Computed values

Compound & System & Method & Remark & Nuclear quadrupole coupling constant C_Q of ¹⁷O [MHz] \\
\hline
low-density a-InGaZnO4 (ρ = 5.24 g/cm³) & O atom (bonded to 1 In, 1 Ga and 1 Zn; to 2 In, 1 Ga and 1 Zn without the defect; 2.74 Å from the defect) at an O vacancy holding one H (charge +1; as H on metal; the missing O was bonded to 1 In, 2 Ga and 1 Zn; nearest metals Ga at 2.0 Å, Ga at 2.0 Å, Zn at 2.1 Å, In at 2.4 Å and Zn at 3.7 Å) & HSE06 on r²SCAN geometries & such values missed their lab check; a learned potential made the glass; the structure isn't a minimum in HSE06 & 4.62 \\